RPBE//rev-vdW-DF2 run on surface reaction CH₃C_ads → CH₂C_ads + H_ads on single-crystal Ru(0001) finished: activation energy from the adsorbed reactant = 0.64 eV